Calculated properties

Hg2MoO2F4 (#1) by DD-r2SCANH with spin-orbit coupling → calculated electronic band gap 4.13 eV
Ga2S3 (#44) by r2SCAN → electronic part of the relative permittivity (ε_el) 5.47, lowest zone-centre optical mode frequency 87 cm⁻¹, maximum zone-center phonon frequency with LO-TO splitting 442 cm⁻¹; vs measured: Ga2S3 (γ, F-43m): electronic permittivity = 5.8 (298 K, infrared reflectivity)
RbCu4TeS2 (P4/mmm) by PBEsol → resistivity of a square wire of width 8 nm at 300 K 37.9 μΩ·cm
PbB2O3F2 (#157) by r2SCAN, for one domain at 0 K → abs(d_33) 15.5 pC/N
CuMg2I2Br3 (#11) by r2SCAN+rVV10 → mean atomic volume 28.7 Å3/atom
Li2InBi (#225) by r2SCAN+rVV10 → photon-energy span of the hyperbolic band 0.00 eV, CIELAB chroma C*_ab 2, CIELAB L* 92, CIELAB red–green component -1, b* (yellowness/blueness) 2, minimum ħω_p over polarizations 1.70 eV
PtCdIn (#139) by PBE → mean atomic volume 22.4 Å3/atom
BaNdO(BO3) (P-62m) by r2SCAN (remark: 4f moments left out) → total magnetic moment per atom 0.00 Bohr magnetons per atom